First-principles data

Task: estimate the LDA (VWN) result for tetrataenite (FeNi) (+2% biaxial strain in the (001) plane, other dimensions held).
Answer: density of states within about 0.2 eV of the Fermi level 0.697 states/eV per atom, mean Fermi velocity 4.285 10⁵ m/s, spin polarisation near the Fermi level -37.41 % and largest spin moment on one atom 2.563 μB
In experiments on unstrained Fe0.5Ni0.5 (alloy, Fm-3m), the ordered moment is 2.6 μB (for Fe, neutron diffraction and magnetometry).

Task: estimate the PBE result for Al3PAsSb (P3m1) (remark: doubtful).
Answer: mean electronic relative permittivity 10.10 and long-wavelength refractive index (mean over directions) 3.179

Q: What does rSCAN give for Hf3Zr3Al6C10 (hafnium zirconium aluminum carbide) (P3m1) (at 10 GPa)?
A: The density of states within about 0.4 eV of the Fermi level is 0.079 states/eV per atom.

Q: What does PBEsol give for Sn2GeSi3N8 (Pm) (+3.6% biaxial strain in the (001) plane)?
A: The energy relative to the unstrained cell is 23.62 meV/atom and the mean in-plane stress, positive in tension is 8.433 GPa.